DFT results

Calculations on Ga7As6Bi [I-4m2] with PET-MAD-S 1.6+D3(BJ) (machine-learned potential) yield a lowest zone-centre optic mode frequency (negative when imaginary) of 40.18 1/cm, a κ_l,avg (300 K) of 13.68 W/(m K), an in-plane (⊥ c) lattice thermal conductivity at room temperature of 17.13 W/(m K) and an average lattice thermal conductivity of the isotopically pure crystal at room temperature of 13.88 W/(m K).